DFT results

compound & system & theory & remark & result \\
\hline
dissociation of adsorbed SiH₃CH₂CHCH₂ into adsorbed SiH₂CH₂CHCH₂ and H on the Co/Si-terminated CoSi₂(110) surface & - & harmonic transition-state theory on optB88-vdW//rev-vdW-DF2 & the same calculation in rev-vdW-DF2 missed its lab check on barriers; it probably has a faster way to split; the saddle is mainly another motion than the bond's breaking & log10 kf(200 °C) in s⁻¹ 6.1; log10 kf(300 °C) in s⁻¹ 7.2; log10 kf(400 °C) in s⁻¹ 8.0; log10(k_rev/s⁻¹) at 300 °C, per site at unit coverages 2.3; log10 of the reaction probability per gas-surface collision at 300 °C 0.0 \\
reaction N2H4* → 2 NH2* on Rh(111) precovered with 2.5 Me-amd per nm² & 1.57 nm² cell, Me-amd: N,N'-dimethylacetamidinate & harmonic transition-state theory on optB88-vdW//rev-vdW-DF2 & the same calculation in rev-vdW-DF2 missed its lab check on clean surfaces' barriers & log10 kf(200 °C) in s⁻¹ 7.7; log10 kf(300 °C) in s⁻¹ 8.6; log10 kf(400 °C) in s⁻¹ 9.2; log10(k_rev/s⁻¹) at 300 °C, per site at unit coverages -3.2 \\
the reaction SiH3Cl* → SiH2Cl* + H* on Si-terminated tetragonal MoSi2(112) precovered with 19.4 Mo per nm² & 1.24 nm² cell & harmonic transition-state theory on rev-vdW-DF2 & this method missed its lab check on clean surfaces' barriers; an adsorbed state may be short-lived; it may split as it lands; the path may rise further; only an estimate, as no saddle converged & log10 kf(200 °C) in s⁻¹ 10.2; log10 kf(300 °C) in s⁻¹ 10.6; log10 kf(400 °C) in s⁻¹ 10.9 \\
elementary step acac* + HCOOH* -> Hacac* + HCOO* on the Ir(100) surface & Hacac: acetylacetone (enol), acac: acetylacetonate & harmonic transition-state theory on rev-vdW-DF2 & this method missed its lab check on barriers; the barrier may be too low, as DFT didn't follow the whole path; a lower minimum lies just before the saddle & 200 °C forward rate constant per site at unit coverages, log10(k/s⁻¹) 11.5; 300 °C forward rate constant per site at unit coverages, log10(k/s⁻¹) 11.4; 400 °C forward rate constant per site at unit coverages, log10(k/s⁻¹) 11.3 \\
the reaction Ru(tmm)(CO)3* → Ru(tmm)(CO)2* + CO* on Ru(0001) precovered with 7.5 CO per nm² & 1.59 nm² cell, tmm: trimethylenemethane & harmonic transition-state theory on RPBE//rev-vdW-DF2 & an earlier saddle may be higher; may be too fast, as any rise to the separated fragments isn't counted; the reactant is unbound in this method, so this means little & log10 kf(200 °C) in s⁻¹ 12.3; log10 kf(300 °C) in s⁻¹ 12.4; log10 kf(400 °C) in s⁻¹ 12.5 \\
the reaction Al(CH3)F* → AlF* + CH3* on Al-terminated NiAl(100) & - & harmonic transition-state theory on RPBE//rev-vdW-DF2 & - & log10 kf(200 °C) in s⁻¹ 6.1; log10 kf(300 °C) in s⁻¹ 7.2; log10 kf(400 °C) in s⁻¹ 7.9; log10(k_rev/s⁻¹) at 300 °C, per site at unit coverages 3.5 \\
elementary step CC(O)CC(CF₂)O* → CCCC(CF₂)O* + O* on the Al/Cu-terminated η2-CuAl(001) surface, with cell axes ordered b < c < a & - & harmonic transition-state theory on optB88-vdW//rev-vdW-DF2 & the same calculation in rev-vdW-DF2 missed its lab check on barriers; the surface itself rearranges & log10 kf(200 °C) in s⁻¹ 3.5; log10 kf(300 °C) in s⁻¹ 5.2; log10 kf(400 °C) in s⁻¹ 6.5; log10(k_rev/s⁻¹) at 300 °C, per site at unit coverages -3.6 \\
CH₃OH* → CH₃O* + H* on Mo(110) precovered with 3.6 PF₃/nm² & surface cell area 1.12 nm² & harmonic transition-state theory on rev-vdW-DF2 & this method missed its lab check on clean surfaces' barriers & log10 kf(200 °C) in s⁻¹ 10.4; log10 kf(300 °C) in s⁻¹ 10.9; log10 kf(400 °C) in s⁻¹ 11.3; log10(k_rev/s⁻¹) at 300 °C, per site at unit coverages -2.0 \\